According to r²SCAN, BaSrAg2PSb (Imm2) has a DOS within ~0.4 eV of EF of 0.078 states/eV per atom.